{"compound": "clean (0001) surface of ruthenium", "system": "band of the umbrella of CH3 bonded to N (mixed with the antisymmetric deformation of CH3 bonded to N; 2 modes per cell) at the reacting site before the step NMe2* → NMe* + CH3* (earlier: NMe2 is adsorbed alone), 1.0 nm² per periodic cell", "method": "r2SCAN+rVV10", "share of the named motion in the band [%]": 78}
{"compound": "bare Mo(110)", "system": "band of the bend of CH bonded to two C and two Mo (mixed with the C-C stretch of CH bonded to two C and Mo; skeletal bend at CH bonded to two C and two Mo; the 2nd highest in wavenumber of 3 such; one mode per cell) at the reacting site after the step aniline → NHPh* + H* (aniline dissociates at a bond to H), 1.1 nm² cell", "method": "r2SCAN+rVV10", "remark": "the product may have lower forms", "share of the named motion in the band [%]": 35}
{"compound": "dimerized Ge(100)-(2×1) slab with one Ge–OH and one Ge–H bond per dimer (all Ge–OH on the same side of the row)", "system": "band of the torsion of OH bonded to Ge (one mode per cell) at the reacting site after the step O-H* + HfCl4 → O-HfCl3* + HCl, 1.3 nm² per periodic cell", "method": "r2SCAN+rVV10", "remark": "the product may have lower forms", "share of the named motion in the band [%]": 65}
{"compound": "OH-terminated α-cristobalite SiO2(101) with 4.9 single Si-OH groups per nm²", "system": "band of the bend of OH bonded to Si (mixed with the Si-O stretch of O bonded to Mg and Si; one mode per cell) at the reacting site after the step O-SiMe3* + MgCp2 → O-Mg(C5H5)* + Si(C5H5)Me3 (earlier: SiMe3(NMe2) binds at O-H and loses NMe2 as HNMe2), 1.6 nm² per periodic cell", "method": "r2SCAN+rVV10", "remark": "the product may have lower forms", "share of the named motion in the band [%]": 61}
{"compound": "amorphous InGaZnO4 with 6.9 OH per nm²", "system": "band of the twist of SiH2 bonded to two O (mixed with the bend of OH bonded to two Zn; one mode per cell) at the reacting site after the step O-H* + O-SiH2(NEt2)* → (O)2SiH2* + HNEt2 (earlier: SiH2(NEt2)2 binds at O-H and loses NEt2 as HNEt2), 1.2 nm² cell", "method": "r2SCAN+rVV10", "remark": "one small patch, and a learned potential made the glass; the product may have lower forms", "share of the named motion in the band [%]": 53}
{"compound": "otherwise H-passivated Si(001)-(2×1) surface", "system": "band of the rock of GeH3 bonded to Ge (mixed with the rock of GeH3 bonded to Si; 2 modes per cell) at the reacting site after the step Ge2H6(g) → GeH3* + GeH3* (at the two atoms of one dimer (bare Si and bare Ge)), 2.4 nm² per periodic cell", "method": "r2SCAN+rVV10", "remark": "the product may have lower forms", "share of the named motion in the band [%]": 69}
{"compound": "TiN(111), with a full layer of O in the places of the next N", "system": "band of the skeletal bend at Ti bonded to three N and three O (mixed with the motion of the slab's own bonds; 5 modes per cell), 0.9 nm² per periodic cell", "method": "r2SCAN+rVV10", "remark": "an idealized termination; less sure, as it couples to atoms that were held", "share of the named motion in the band [%]": 72}
{"compound": "hydroxyl-terminated α-Al2O3(0001) (15.3 μ-OH/nm²)", "system": "band of the bend of OH bonded to two Al (the 2nd highest in wavenumber of 3 such; 2 modes per cell) at the reacting site after the step O-H* + SiMe3(NMe2) → O-SiMe3* + HNMe2, 1.4 nm² per periodic cell", "method": "r2SCAN+rVV10", "remark": "the product may have lower forms; less sure, as it couples to atoms that were held", "share of the named motion in the band [%]": 80}
{"compound": "clean (111) surface of iridium", "system": "band of the bend of CH bonded to two C, Ir and Ru (the 2nd highest in wavenumber of 3 such; one mode per cell) at the reacting site after the step Ru(EtCp)2 → C14H17Ru* + H* (Ru(EtCp)2 dissociates at a C-H bond of an ethyl's CH3), 1.0 nm² per periodic cell", "method": "r2SCAN+rVV10", "remark": "the product may have lower forms", "share of the named motion in the band [%]": 58}
{"compound": "hydroxylated m-HfO2(-111) with 2.3 terminal and 2.3 bridging OH groups per nm²", "system": "band of the Hf-O stretch of OH bonded to two Hf (mixed with the bend of OH bonded to two Hf; the higher in wavenumber of 2 such; one mode per cell) at the reacting site before the step O-H* + O-HfCl3* → (O)2HfCl2* + HCl (earlier: HfCl4 binds at O-H and loses Cl as HCl), 1.3 nm² per periodic cell", "method": "r2SCAN+rVV10", "remark": "less sure, as it couples to atoms that were held", "share of the named motion in the band [%]": 46}
{"compound": "(0001) face of beta-Si3N4 carrying 6.0 NH2 sites and 6.0 NH sites per nm²", "system": "band of the rock of CH3 bonded to C (mixed with the rock of CH3 bonded to N; one mode per cell) at the reacting site after the step N-Hf(NH2)(NEtMe)2* + NH3 → N-Hf(NH2)2(NEtMe)* + HNEtMe (earlier: Hf(NEtMe)4 binds at N-H and loses NEtMe as HNEtMe, then NH3 replaces the grafted group's NEtMe with NH2, releasing HNEtMe), 1.5 nm² per periodic cell", "method": "r2SCAN+rVV10", "remark": "the product may have lower forms", "share of the named motion in the band [%]": 44}
{"compound": "clean (111) surface of gold", "system": "band of the skeletal bend at N bonded to two Au and two C (mixed with the antisymmetric Au-N stretch of N bonded to two Au and two C; the lower in wavenumber of 2 such; one mode per cell) at the reacting site after the step SiMe3(NMe2) → SiMe3* + NMe2*, 1.2 nm² per periodic cell", "method": "r2SCAN+rVV10", "remark": "the real surface's full reconstruction is left out; the product may have lower forms", "share of the named motion in the band [%]": 45}
{"compound": "O-covered W(110) (2×1, 0.5 ML, threefold hollows)", "system": "band of the rock of CH3 bonded to N (the highest in wavenumber of 3 such; one mode per cell) at the reacting site after the step SiMe3(NMe2) → SiMe3* + NMe2*, 1.1 nm² per periodic cell", "method": "r2SCAN+rVV10", "remark": "the product may have lower forms", "share of the named motion in the band [%]": 74}
{"compound": "hydroxylated monoclinic ZrO2(-111), with 4.5 bridging OH per nm²", "system": "band of the Hf-O stretch of O bonded to Hf and three Zr (mixed with the Zr-O stretch of O bonded to Hf and three Zr; Hf-O stretch of OH bonded to Hf and two Zr; one mode per cell) at the reacting site after the step O-HfCl3* + H2O → O-HfCl2(OH)* + HCl (earlier: HfCl4 binds at O-H and loses Cl as HCl), 1.3 nm² cell", "method": "r2SCAN+rVV10", "remark": "the product may have lower forms; less sure, as it couples to atoms that were held", "share of the named motion in the band [%]": 28}
{"compound": "clean (111) surface of aluminum", "system": "band of the skeletal bend at CH bonded to two C and Ru (mixed with the antisymmetric Ru-C stretch of CH bonded to two C and Ru; the lower in wavenumber of 2 such; 2 modes per cell) at the reacting site after the step RuCp2 → Ru(C5H5)* + C5H5*, 1.1 nm² per periodic cell", "method": "r2SCAN+rVV10", "remark": "the product may have lower forms", "share of the named motion in the band [%]": 76}
{"compound": "bare Rh(111)", "system": "band of the rock of CH3 bonded to N (the 2nd highest in wavenumber of 3 such; one mode per cell) at the reacting site before the step NMe2* + H* → HNMe2 (earlier: HNMe2 dissociates at a bond to H), 1.0 nm² cell", "method": "r2SCAN+rVV10", "share of the named motion in the band [%]": 79}
{"compound": "Si0.25Ge0.75(001)-(2×1) with all other surface sites capped by H", "system": "band of the twist of BH2 bonded to two Si (mixed with the wag of H bonded to B and Si; one mode per cell) at the reacting site after the step B2H6(g) → BH3* + BH3(g) (at the two atoms of one dimer (bare Si and bare Si)), 2.5 nm² per periodic cell", "method": "r2SCAN+rVV10", "remark": "the product may have lower forms", "share of the named motion in the band [%]": 58}
{"compound": "4H-SiC(0001) passivated with one OH group per surface silicon", "system": "band of the antisymmetric Hf-N stretch of N bonded to two C and Hf (mixed with the skeletal bend at N bonded to two C and Hf; rock of CH3 bonded to N; one mode per cell) at the reacting site after the step O-H* + Hf(NMe2)4 → O-Hf(NMe2)3* + HNMe2, 1.0 nm² per periodic cell", "method": "r2SCAN+rVV10", "remark": "an idealized termination; the product may have lower forms; less sure, as it couples to atoms that were held", "share of the named motion in the band [%]": 27}